Simulation summary

Crystal  measured  Method  Theoretical minimum direct energy gap [eV]
8H-ZnS  band gap 3.83 eV (8H)  PBE+U  2.582